DFT results

Calculations on BaLaVO4 (barium lanthanum vanadium oxide) (space group Cmcm, #63) with GGA-PBEsol yield a magnetic moment of 0.26 μB/atom.
With optPBE-vdW, we obtain for tellurium-site bismuth in RbScTe2 (rubidium scandium telluride) (space group R-3m, #166) (1 in 14) a theoretical widest gap near the Fermi level of 0.663 eV and a theoretical gap between filled and empty levels of 0.000 eV.